(110)-oriented LaZn2Al surface [Cmcm], terminated by 2 Zn, with Al beneath
functional: DFT-r2SCAN
vacuum work function: 4.22 eV

(101)-oriented Sr2Ca2P2O surface [I4/mmm], terminated by a half-occupied layer of CaO, with Sr beneath
functional: DFT-r2SCAN
empty surface state depth below EC: 0.20 eV
direction-averaged surface stress (tensile positive): 0.5 N/m